Q: What does PET-MAD-S 1.6 (machine-learned potential) give for Cd$_{2}$SnS$_{2}$Te in P3m1, no. 156?
A: The arithmetic mean of the Voigt and Reuss shear moduli is 19.06 GPa, the Young's modulus E in the Hill approximation is 51.31 GPa, the elastic modulus C$_{11}$ is 82.06 GPa, the elastic modulus C$_{12}$ is 48.13 GPa, the elastic modulus C$_{13}$ is 38.54 GPa and the elastic modulus C$_{33}$ is 85.80 GPa.

Q: What does DD-r²SCANH give for Ga4Se3S5 in P1?
A: The calculated band-gap energy is 2.2 eV.

Q: What does rVV10 give for MnAsS4 in C2/m?
A: The magnetization M is 0.4 μB per atom.

Q: What does r2SCAN meta-GGA give for BaSbO$_{3}$ in R$\bar{3}$, no. 148 (biaxial ε$_{∥}$ = -1.5%, (11$\bar{2}$0) plane)?
A: The average volume per atom is 15 Å³/atom.

Task: estimate the r2SCAN meta-GGA result for ordered Ge$_{0.5}$Si$_{2.5}$N$_{4}$ in F$\bar{4}$3m, no. 216 (at 6 gigapascals).
Answer: average volume per atom 8 Å³/atom

Task: estimate the r2SCAN meta-GGA result for BaTiN2 in P4/nmm.
Answer: E$_{f}$ -1.5 eV per atom

Task: estimate the evGW0@r²SCAN result for ScHfTaO6 in P42nm (+4.5% uniaxial strain along [100]).
Answer: calculated min. direct gap 5.534 eV

Q: What does DFT (PBEsol) give for GaB$_{2}$N$_{2}$P in I$\bar{4}$m2, no. 119 (biaxial ε$_{∥}$ = -1.2%, (001) plane) (remark: without LO-TO splitting)?
A: The maximum zone-center phonon frequency (no LO-TO splitting) is 942 cm-1.

Q: What does HSE06 hybrid DFT give for HfS$_{2}$ (hafnium sulfide) in Pca2$_{1}$, no. 29?
A: The calculated min. direct gap is 2.310 eV.

Task: estimate the HSE06 hybrid DFT result for ordered WS$_{0.5}$Te$_{1.5}$ in P$\bar{3}$m1, no. 164 (remark: doubtful: it includes the strain energy of another functional's geometry).
Answer: E$_{f}$ -0.3 eV per atom

Q: What does BEEF-vdW give for ScZrSnN (scandium zirconium tin nitride) in P$\bar{6}$m2, no. 187?
A: The density of states N(E) averaged over approximately E$_{F}$ ± 0.2 eV is 0.374 states/eV per atom.

Task: estimate the PET-OMAD-S+D3(BJ) (machine-learned potential) result for Li$_{2}$SiS$_{3}$ in Cmc2$_{1}$, no. 36 (at 8 gigapascals).
Answer: average volume per atom 16 Å³/atom

Q: What does DFT-LDA give for γ-TiCu in P4/nmm, no. 129 (biaxial ε$_{∥}$ = +3%, (110) plane) (remark: without LO-TO splitting)?
A: The maximum zone-center phonon frequency (no LO-TO splitting) is 301 cm-1.

Q: What does DFT (PBEsol) give for Ta$_{3}$VO$_{10}$ (tantalum vanadium oxide) in P1, no. 1?
A: The static k value is 51.

Task: estimate the PET-OMat-S (machine-learned potential) result for Zn$_{8}$S$_{6}$SeTe in R3m, no. 160.
Answer: arithmetic mean of the Voigt and Reuss shear moduli 29.54 GPa, Young's modulus E in the Hill approximation 76.41 GPa, elastic modulus C$_{11}$ 105.7 GPa, elastic modulus C$_{12}$ 39.26 GPa, elastic modulus C$_{13}$ 36.00 GPa and elastic modulus C$_{33}$ 120.9 GPa

Q: What does r2SCAN meta-GGA give for CuAu$_{2}$AsTe$_{4}$ in I$\bar{4}$2m, no. 121 (remark: without LO-TO splitting)?
A: The maximum zone-center phonon frequency (no LO-TO splitting) is 180 cm-1.